Q: What does r2SCAN+rVV10 give for an undercoordinated As with two Ga neighbours and one As neighbour near the Al$_{2}$O$_{3}$/GaAs(001) interface with an As-terminated GaAs (1.6 Å into the GaAs from interface 2, the lower As-terminated (001) face of GaAs against Al2O3, total charge 0, reaction: As-H + H′2 → As-H′ + HH′) (remark: one path at one site in one model; an end point may not be fully relaxed; the path dips below its end; not checked against measurements)?
A: The final-state energy relative to the isolated neutral passivated site and gas-phase H$_{2}$ is 0.14 eV.

Task: estimate the RPBE result for an As dangling bond with one As, one Ga and one In back-bond near the Al$_{2}$O$_{3}$/As-terminated In$_{0.5}$Ga$_{0.5}$As(001) interface (1.4 Å into the In0.5Ga0.5As from interface 2, the lower As-terminated (001) face of In0.5Ga0.5As against Al2O3, total charge 0, reaction: As-H + H′2 → As-H′ + HH′) (remark: one path at one site in one model; an end point may not be fully relaxed; not checked against measurements).
Answer: final-state energy relative to the isolated neutral passivated site and gas-phase H$_{2}$ 0.47 eV

Task: estimate the r2SCAN+rVV10 result for near-interface trivalent silicon (two Si back bonds, one O back bond), HfSiO$_{4}$ on Si(001) (0.7 Å into the Si from interface 1, the upper (001) face of Si against HfSiO4, total charge 0, reaction: Si-H + H′2 → Si-H′ + HH′) (remark: one path at one site in one model; the products have a lower arrangement; the same calculation in HSE06 missed its lab check).
Answer: final-state energy relative to the isolated neutral passivated site and gas-phase H$_{2}$ 0.27 eV